crystal & space group & theory & remark & result \\
\hline
As3LaO9 & Cmcm & r2SCAN meta-GGA & - & electron density of states mass 0.41 m_e; effective density of conduction states at 300 K 6.6e+18 per cm³; distance to the next conduction band 1.09 eV; hole mass 1.9 m_e; hole density of states mass 2.6 m_e; effective density of valence states at 300 K 1e+20 per cm³ \\
PbPuRb2Se4 & P2/m & r2SCAN+rVV10 & - & hole mass (at 5° from a) 0.52 m_e; hole mass (along b) 1.5 m_e; hole mass (at 5° from the normal to the ab plane) 3.9 m_e \\
SeY2Zn & R-3m & r2SCAN meta-GGA & - & volume 24.6 Å³ per atom \\
Bi3FeZr5 & P-62m & r2SCAN meta-GGA & - & states at the Fermi level 0.52 per eV per atom \\
PtScZn11 & C2/m & r2SCAN meta-GGA & - & interband ε2 (0.5 eV) 108; interband ε2 (0.75 eV) 64; interband ε2 (1 eV) 42; interband ε2 (1.25 eV) 30; interband ε2 (1.5 eV) 25; interband ε2 (2 eV) 18 \\
FeLa2 & Pnma & r2SCAN meta-GGA & - & volume 28.2 Å³ per atom \\
C18H10N2SSe & Pmn2_1 & r2SCAN+rVV10 & - & distance to the next valence band 0.00 eV \\
AuCa6Sr2 & Fm-3m & r2SCAN meta-GGA & - & bulk modulus 18 GPa \\
haydeeite (Cl2Cu3H6MgO6) & - & r2SCAN+U+rVV10 & - & site moments (Cu) 0.72 μB; site moments (O) 0.06 μB \\
B8Rh18Zn11 & P4/mbm & r2SCAN meta-GGA & - & electrons per atom (filled shells, Rh 4d) 8.4; band centre from the Fermi level (filled shells, Rh 4d) -2.94 eV; electrons per atom (filled shells, Zn 3d) 10; band centre from the Fermi level (filled shells, Zn 3d) -7.25 eV; electrons per atom (filled shells, B 2p) 2.4; band centre from the Fermi level (filled shells, B 2p) -4.84 eV \\
Zr2AlC & R-3m & r2SCAN meta-GGA & - & states at the Fermi level 0.30 per eV per atom \\
Au6GaIn & P4/mmm & r2SCAN meta-GGA & - & mean Bader charge (Au) -0.27 e; mean Bader charge (In) 0.92 e; mean Bader charge (Ga) 0.69 e \\
C36H30Br2MnO2P2 & P1 & r2SCAN+rVV10 & - & electrons per atom (filled shells, P 3p) 1.8; band centre from the valence band top (filled shells, P 3p) -6.29 eV; electrons per atom (filled shells, O 2p) 5.0; band centre from the valence band top (filled shells, O 2p) -4.17 eV; electrons per atom (filled shells, Br 4p) 5.7; band centre from the valence band top (filled shells, Br 4p) -1.47 eV \\
Al2Ca & Imma & r2SCAN meta-GGA & - & permittivity at 633 nm (ε1) 6.4; permittivity at 633 nm (ε2) 31 \\
CuIn5La6 & Cmmm & r2SCAN meta-GGA & - & field gradient Vzz (Cu) 0.28 ×10²¹ V/m²; field gradient's asymmetry (Cu) 0.29; quadrupole coupling size (Cu) 1.47 MHz; highest NQR line (Cu) 0.745 MHz \\
CoPd2Ta & Amm2 & r2SCAN meta-GGA & - & mean Bader charge (Ta) 1.48 e; mean Bader charge (Co) -0.13 e; mean Bader charge (Pd) -0.67 e \\
Ti4GeSiN2 & P-6m2 & r2SCAN meta-GGA & - & field gradient Vzz (N) 0.12 ×10²¹ V/m²; field gradient's asymmetry (N) 0.00; quadrupole coupling size (N) 0.059 MHz; highest NQR line (N) 0.044 MHz \\
ScMg2Sn3 & Cmmm & r2SCAN meta-GGA & - & interband ε2 (3 eV) 14; interband ε2 (5 eV) 5.8 \\
C10H16N4O9Pb & P-1 & r2SCAN+rVV10 & - & volume 9.3 Å³ per atom \\
At2Ba3O2 & C2/m & r2SCAN shifted to the HSE06 gap+SOC & - & refractive index at 589 nm (perpendicular to the bc plane) 2.02; refractive index at 589 nm (along b) 2.09; refractive index at 589 nm (along c) 2.15 \\
Br2O4Rb5Sb & Amm2 & r2SCAN+rVV10 & - & distance to the next valence band 0.34 eV \\
F8Li2PdZn & Cmmm & r2SCAN meta-GGA & - & calculated band gap 1.70 eV \\
CaLa2Mn3O9 & P-3c1 & r2SCAN+U & metallic, and in good metals electrons carry most of the heat & bulk over shear modulus 2.44; longitudinal sound speed 6.82 km/s; transverse sound speed 3.51 km/s; mean sound speed 3.93 km/s; Debye temperature 518 K; minimum lattice thermal conductivity 1.5 W/(m K) \\
BaF8Sr2V & P2/m & HSE06 hybrid DFT & - & sizes of the largest moments within atomic spheres (V) 2.32 μB \\